Calculated properties

Calculations on ordered InSb<sub>0.5</sub>As<sub>0.5</sub> (P-4m2) (P-4m2 ordered phase, 22% dissimilar pairs) with DFT (PBEsol) (remark: doubtful: it includes the strain energy of another functional's geometry) yield an energy per atom referenced to the Pmm2 atomic arrangement of -2.339 meV per atom.
With PBE+D3(BJ), we obtain for ordered WS<sub>1.5</sub>Se<sub>0.5</sub> (Pmn2<sub>1</sub>) an energy per atom referenced to the Pmm2 atomic arrangement of -2.379 meV per atom.
With rigid-ion Morse (force field), we obtain for BaSrTi2O6 (I4mm) (remark: doubtful) an energy per atom referenced to the Pmm2 atomic arrangement of 5.662 meV per atom.
With MACE-MPA-0+D3(BJ) (machine-learned potential), we obtain for Ba<sub>2</sub>ScTaO<sub>6</sub> (P4/mmm) (P4/mmm ordered phase, 33% dissimilar pairs) an energy per atom referenced to the Pmm2 atomic arrangement of 0.194 meV per atom.